Computed values

At the ωB97M-V//ωB97X-D3(BJ) level, the gas-phase dissociation Sb(SH)3⁻ → Sb(SH)2 + SH⁻ (remark: not checked against measurements) shows a dissociation energy at 0 K of 1.39 eV. According to ωB97M-V//ωB97X-D3(BJ), the gas-phase dissociation ZnMe(CH2Ph)⁺ → ZnMe⁺ + CH2Ph (remark: not checked against measurements) has a dissociation energy at 0 K of 2.29 eV. According to ωB97M-V//ωB97X-D3(BJ), the gas-phase dissociation SiEt(NMe2)⁻ → Si(NMe2) + C2H5⁻ (remark: not checked against measurements; more diffuse functions might bind the anion more; the ion is at best metastable) has a dissociation energy at 0 K of 3.01 eV. At the ωB97M-V//ωB97X-D3(BJ) level, the gas-phase dissociation SiMe(OSiH3)⁺ → Si(OSiH3)⁺ + CH3 (remark: not checked against measurements) shows a dissociation energy at 0 K of 1.36 eV. According to ωB97M-V//ωB97X-D3(BJ), the gas-phase dissociation Ta(NtBu)F3⁺ → Ta(NtBu)F2 + F⁺ (remark: not checked against measurements) has a dissociation energy at 0 K of 14.77 eV. At the ωB97M-V//ωB97X-D3(BJ) level, the gas-phase dissociation SiFClI2⁻ → SiFI2⁻ + Cl (remark: not checked against measurements) shows a dissociation energy at 0 K of 2.82 eV. According to ωB97M-V//ωB97X-D3(BJ), the gas-phase fragmentation of InH2(OH2)⁺ to H⁺ and neutral InH(OH2) (remark: not checked against measurements) has a dissociation energy at 0 K of 9.24 eV. According to ωB97M-V//ωB97X-D3(BJ), the gas-phase dissociation AlH3(thf)⁺ → AlH3 + THF⁺ (thf: tetrahydrofuran) (remark: not checked against measurements) has a dissociation energy at 0 K of 1.84 eV. According to ωB97M-V//ωB97X-D3(BJ), the gas-phase dissociation ZrF3(NMe2)⁻ → ZrF3 + NMe2⁻ (remark: not checked against measurements) has a dissociation energy at 0 K of 3.61 eV. At the ωB97M-V//ωB97X-D3(BJ) level, the gas-phase dissociation Si(OMe)3(OPh)⁺ → Si(OMe)3 + OPh⁺ (remark: not checked against measurements) shows a dissociation energy at 0 K of 5.33 eV. At the ωB97M-V//ωB97X-D3(BJ) level, the gas-phase dissociation TeCl(NEtMe)⁺ → TeCl + NEtMe⁺ (rearranged) (remark: not checked against measurements; the ion is at best metastable) shows a dissociation energy at 0 K of -0.67 eV. According to ωB97M-V//ωB97X-D3(BJ), RuH⁺ formation from gaseous RuHF⁺ by neutral loss of F (remark: not checked against measurements; a ground state's spin is unsure) has a dissociation energy at 0 K of 3.70 eV. According to ωB97M-V//ωB97X-D3(BJ), the gas-phase dissociation Ga(CH2Ph)Cl2⁺ → Ga(CH2Ph)Cl + Cl⁺ (remark: not checked against measurements) has a dissociation energy at 0 K of 8.84 eV. According to ωB97M-V//ωB97X-D3(BJ), the gas-phase dissociation Al(iBu)3⁻ → Al(iBu)2⁻ + iBu (remark: not checked against measurements; the ion is at best metastable) has a dissociation energy at 0 K of 2.36 eV. At the ωB97M-V//ωB97X-D3(BJ) level, the gas-phase dissociation MnOBr⁺ (rearranged) → MnBr + O⁺ (remark: not checked against measurements; unsure, as CCSD(T) disagrees) shows a dissociation energy at 0 K of 8.34 eV. At the ωB97M-V//ωB97X-D3(BJ) level, the gas-phase dissociation La(NH2)⁺ → La + NH2⁺ (remark: not checked against measurements; an atom's spin-orbit lowering may be too small) shows a dissociation energy at 0 K of 9.90 eV. According to ωB97M-V//ωB97X-D3(BJ), the breakup of the free negative ion MoFCl3⁻ into MoCl3⁻ and F fragments (remark: not checked against measurements) has a dissociation energy at 0 K of 4.82 eV. At the ωB97M-V//ωB97X-D3(BJ) level, the C⁺ + Cl dissociation channel of isolated CCl⁺ (remark: not checked against measurements) shows a dissociation energy at 0 K of 6.70 eV. According to ωB97M-V//ωB97X-D3(BJ), the gas-phase dissociation Sn(iPr)(NMe2)⁻ → Sn(NMe2)⁻ + iPr (remark: not checked against measurements) has a dissociation energy at 0 K of 2.00 eV. According to ωB97M-V//ωB97X-D3(BJ), the gas-phase dissociation NbCl4(SMe)⁺ → NbCl3(SMe)⁺ + Cl (remark: not checked against measurements) has a dissociation energy at 0 K of 1.62 eV. At the ωB97M-V//ωB97X-D3(BJ) level, the gas-phase dissociation Ni(C2Me2)(CO)3⁻ (in loosely held pieces) → Ni(CO)3⁻ + MeC≡CMe (C2Me2: 2-butyne) (remark: not checked against measurements) shows a dissociation energy at 0 K of 0.11 eV. According to ωB97M-V//ωB97X-D3(BJ), the gas-phase dissociation AuMe(C2H4)⁺ → Au(C2H4) + CH3⁺ (remark: not checked against measurements) has a dissociation energy at 0 K of 4.55 eV. According to ωB97M-V//ωB97X-D3(BJ), the gas-phase dissociation Ir(thd)⁻ → Ir⁻ + thd (thd: 2,2,6,6-tetramethyl-3,5-heptanedionato) (remark: not checked against measurements; a ground state's spin is unsure) has a dissociation energy at 0 K of 2.43 eV. At the ωB97M-V//ωB97X-D3(BJ) level, Y(OH)2⁻(g) → Y(OH)(g) + OH⁻(g) (remark: not checked against measurements) shows a dissociation energy at 0 K of 3.90 eV.